First-principles data

crystal; symmetry; system; method; V_PBEsol [Å³ per atom]; PBEsol formation enthalpy ΔH_f at 0 K [eV/atom]; largest magnetic moment on any atom in GGA-PBEsol [Bohr magnetons]
CdHgMn₂; I4/mmm; compare: mixture; PBEsol; 16.58; 0.342; 3.62
CoNbB; P6̄2m; compare: mixture; PBEsol; 10.72; -0.609; 0.52